DFT results

Calculations on SrCu2As2 (I4/mmm) with HSEsol yield a formation energy of -0.63 eV per atom.